First-principles data

Ge2Si3C3Sn2 in R3m / DFT (PBE) / lattice parameter a: 3.627 angstrom / lattice constant c: 45.20 angstrom